DFT results

EuNi2Sb2(0 0 1) slab in I4/mmm | RPBE | E_ads(H) from RPBE 0.06 eV
SmCoSi2 in Cmcm, (110) surface | RPBE | E_ads(H) from RPBE -0.29 eV | E_ads(N) from RPBE -0.63 eV | RPBE adsorption energy difference E_ads(H) − E_ads(N) 0.34 eV
As10Bi3Ni11(0001) slab in R-3m | RPBE | E_ads(H) from RPBE 0.57 eV
Au4MgMnZn2(11-20) slab in R-3m | RPBE | E_ads(H) from RPBE 0.17 eV | ΔE_ads(CO) at the RPBE level -0.55 eV | RPBE adsorption energy difference ΔE_H − ΔE_CO 0.71 eV
N2ScTi(10-14) slab in R-3m | RPBE | E_ads(H) from RPBE 0.57 eV
Bi2Pd(0001) slab in P-3m1 | RPBE | E_ads(H) from RPBE 0.35 eV | ΔE_ads(CO) at the RPBE level -0.01 eV | RPBE adsorption energy difference ΔE_H − ΔE_CO 0.37 eV
NpPt2Si2(0 0 1) slab in P4/nmm | RPBE | E_ads(H) from RPBE -0.39 eV | ΔE_ads(CO) at the RPBE level -1.63 eV | RPBE adsorption energy difference ΔE_H − ΔE_CO 1.24 eV
ScIr4In4 in R-3m, (0001) surface | RPBE (remark: relaxed again to a volume 9% larger than its try's) | E_ads(H) from RPBE -0.52 eV | ΔE_ads(CH3) at the RPBE level 1.04 eV | RPBE adsorption energy difference ΔE_H − ΔE_CH3 -1.56 eV
Cu2LaP2(1 0 0) slab in P4/nmm | RPBE | E_ads(H) from RPBE -0.40 eV | ΔE_ads(CH3) at the RPBE level 0.66 eV | RPBE adsorption energy difference ΔE_H − ΔE_CH3 -1.05 eV
Ga4NdRh4(0 0 1) slab in P4/nmm | RPBE | E_ads(H) from RPBE -0.63 eV | ΔE_ads(CH3) at the RPBE level 0.28 eV | RPBE adsorption energy difference ΔE_H − ΔE_CH3 -0.91 eV
RuSb2U(0 0 1) slab in P4/nmm | RPBE | E_ads(H) from RPBE 0.49 eV | ΔE_ads(CO) at the RPBE level -0.69 eV | RPBE adsorption energy difference ΔE_H − ΔE_CO 1.18 eV
Al4Co2Ni3(0 1 0) slab in Cmmm | RPBE | E_ads(H) from RPBE -0.35 eV | ΔE_ads(CH3) at the RPBE level 1.00 eV | RPBE adsorption energy difference ΔE_H − ΔE_CH3 -1.34 eV
PtRhSb(0 1 3) slab in Pnma | RPBE | E_ads(H) from RPBE -0.43 eV | ΔE_ads(CH3) at the RPBE level 0.70 eV | RPBE adsorption energy difference ΔE_H − ΔE_CH3 -1.12 eV
CdI2-type nickel ditelluride(0001) slab | RPBE | E_ads(H) from RPBE 0.62 eV | ΔE_ads(CO) at the RPBE level -0.01 eV | RPBE adsorption energy difference ΔE_H − ΔE_CO 0.63 eV
UPt5 in F-43m, (111) surface | RPBE | E_ads(H) from RPBE -0.67 eV | ΔE_ads(CO) at the RPBE level -1.86 eV | RPBE adsorption energy difference ΔE_H − ΔE_CO 1.19 eV
Ga2MgPd2Sn(0001) slab in R3m | RPBE (remark: relaxed again to a volume 11% larger than its try's) | E_ads(H) from RPBE 0.37 eV | ΔE_ads(CO) at the RPBE level -0.46 eV | RPBE adsorption energy difference ΔE_H − ΔE_CO 0.82 eV